DFT results

Compound & Symmetry & Case & Theory & Remark & Calculated smallest direct gap [eV] \\
\hline
ZrSnS$_{2}$Se$_{2}$ & - & 2D form & HSE & doubtful: the gap is so narrow that the bands may be crossed or inverted & 0.902 \\
Ge$_{2}$SSe$_{3}$ & C2, No. 5 & under biaxial strain of -2.4% in the (001) plane & r²SCAN & - & 2.231 \\
MgCd$_{2}$S$_{2}$Se & P3m1, No. 156 & under biaxial strain of -2.4% in the (11-20) plane & GW (G₀W₀@PBE) & - & 1.955 \\
AuInS$_{3}$ & C2/c, No. 15 & - & HSE06@PBE & - & 1.336 \\